glassy InGaZnO4, Zn atom (bonded to 4 O at 1.88 to 2.02 Å), melt-quench model no. 3, without defects; r2SCAN meta-GGA (remark: such values missed their lab check; a learned potential made the glass); ⁶⁷Zn NMR quadrupolar coupling parameter C_Q 18.4 MHz; EFG tensor asymmetry 0.38